Simulation summary

compound	symmetry	system	theory	remark	largest spin moment on one atom [μB]
AgCrP₂S₆	P2/c, monoclinic	-	LAK	not the ground state	3.018
CrPt3S8	C2/m	-	HSE06	-	2.953
C₁₂H₂₀CoN₂O₁₂	C2/m, monoclinic	under an applied pressure of 2 GPa	HLE16	-	2.687
RbErS₂	P6₃/mmc, hexagonal	keeping the CsErS₂ lattice	PBEsol	-	2.777